According to r2SCAN+rVV10, the reaction W(CO)6 → W(CO)5* + CO* (dissociative adsorption) on W(110) clean surface (surface cell area 1.13 nm²) (remark: the saddle covers only a later part of the step) has a transition-state interatomic distance of the W–C bond broken in the reaction of 2.66 Å and a lower bound on the imaginary vibrational wavenumber of the transition state of 91 cm-1.

At the r2SCAN+rVV10 level, the reaction W(CO)6 → W(CO)5* + CO* (dissociative adsorption) on Cu(111) clean surface (surface cell area 0.88 nm²) shows a transition-state interatomic distance of the W–C bond broken in the reaction of 2.34 Å and a lower bound on the imaginary vibrational wavenumber of the transition state of 45 cm-1.